crystal, symmetry, case, functional, remark, VBM depth below vacuum [eV], experiment
Hf3S5Te, -, sheet, DFT-PBE, -, 5.84, -
t-zirconium oxide (100) surface, -, slab thickness = 9.0 Å, DFT-PBEsol, -, 5.14, -
TaVO₅ (tantalum vanadium oxide), "P2₁/m, #11", "(010) facet, slab thickness = 7.4 Å", DFT-r2SCAN, -, 6.93, -
ordered Sn₀.₅Ge₀.₅ (0001) surface, "R3̄m, #166", H-terminated 7.1 Å slab, PBE+D3, -, 4.59, -
Al₂GaAs₃ (aluminum gallium arsenide), "P3m1, #156", "(112̄0) facet, slab thickness = 8.0 Å", DFT-PBEsol, -, 5.27, -
ordered AlP₀.₂As₀.₈ (112̄0) surface, "R3m, #160", slab thickness = 4.0 Å, WC, -, 5.72, -
ordered Cs₀.₅K₀.₅Br, -, "(112̄0) surface slab, with a thickness of about 7 Å", DFT-PBE, -, 5.41, -
monoclinic digallium triselenide (010) surface, -, slab thickness = 11.7 Å, HSE06@PBE, -, 5.92, -
boron nitride, "P6̄m2, #187", "2D form, 4-layer-thick film", rev-vdW-DF2, doubtful, 6.04, -
zinc-blende AlAs, F-43m, "(110) surface, 10.1 Å film", DFT (LDA), -, 5.52, AlAs (F-43m): ionisation energy = 6 eV
Ga₃As₂P (100) surface, "I4̄m2, #119", slab thickness = 6.0 Å, DFT-r2SCAN, -, 5.34, -
AlBN2, Cm, "(010) surface, 6.7 Å film", HSE06@PBE, -, 5.87, -
rock-salt caesium chloride (001) surface, "Fm3̄m, #225", slab thickness = 13.8 Å, DFT (LDA), -, 5.93, CsCl (Pm-3m): ionisation energy = 7.71 eV (photoelectric threshold)
gallium(III) antimonide, -, "(112̄0) surface slab, thickness ≈ 8 Å, As substituted for the outermost Sb", DFT (LDA), -, 5.24, -
Zn2SeTe, R3m, "(11-20) surface, 6.3 Å film", DFT (LDA), -, 5.47, -
NaCl-type lithium bromide (001) surface, -, slab thickness = 8.1 Å, DFT-PBEsol, -, 6.57, -